Computed values

| crystal | space group | method | remark | maximum zone-center phonon frequency (no LO-TO splitting) [cm-1] |
|---|---|---|---|---|
| In$_{4}$P$_{2}$AsSb | R3m, No. 160 | r2SCAN+SOC | without LO-TO splitting | 318 |
| YScInN3 | Pmmm | PET-MAD-S 1.6+D3(BJ) (machine-learned potential) | without LO-TO splitting | 640 |